Calculated properties

Crystal  Symmetry  Theory  Remark  Result
C$_{12}$H$_{16}$N$_{2}$O$_{4}$  P2$_{1}$/c  r2SCAN+rVV10  -  E$_{form}$ -0.3 eV/atom
Ti5PtZn2  I4/mmm  r²SCAN  -  wavelength of the dip in reflectivity 490 nm; R$_{min}$ at the reflectivity dip 46 %
Na2Al2SeS3  C2  r²SCAN  -  electron effective mass at 11° from [10$\bar{1}$] 0.32 m_e; electron mass transverse to that direction 0.29 m_e
Au$_{2}$PbP$_{2}$  Cmcm  r²SCAN  metallic, and in good metals electrons carry most of the heat  bulk-to-shear modulus ratio 2.97; longitudinal elastic wave velocity (v$_{l}$) 3.58 km/s; transverse wave speed c$_{T}$ 1.73 km/s; mean sound velocity v$_{m}$ 1.94 km/s; θ$_{D}$ 209 K; theoretical minimum κ$_{L}$ 0.51 W m-1 K-1
Cs$_{2}$NaAu$_{2}$  C2/c  r²SCAN  -  volume-specific absorption cross-section σ$_{abs}$/V of a small sphere in H₂O (400–700 nm) 22 μm²/μm³; volume-specific absorption cross-section σ$_{abs}$/V of a small sphere in H₂O (700–1350 nm) 14 μm²/μm³
ordered ScGa$_{4.5}$Al$_{0.5}$  P4/mmm  r²SCAN  -  E$_{form}$ -0.3 eV/atom
Rb$_{2}$BaZn$_{2}$O$_{4}$  C2/m  r²SCAN  -  mean atomic volume 19 Å³ per atom
Ca5Rh19P12  P-62m  r²SCAN  -  shear modulus 71.7 GPa; modulus of elasticity 190 GPa; Poisson's ratio 0.33; mass per unit volume 7.83 g/cm^3; bulk modulus (K) 184 GPa; universal elastic anisotropy index 0.12